First-principles data

According to r²SCAN, an O vacancy with added N near the interface of amorphous SiO2 on amorphous InGaZnO4 (model 2) (6.6 Å into the amorphous InGaZnO4 from interface 1) (remark: one site in one model; a metastable level in HSE06; the glass itself may hold the carrier; the defect moves or rebonds away from this site; includes a wider rearrangement of the stack; an unsure charge correction; the same calculation in HSE06 missed its lab check) has an E(+4/+3) − EV, with EV of amorphous InGaZnO4 of 1.33 eV.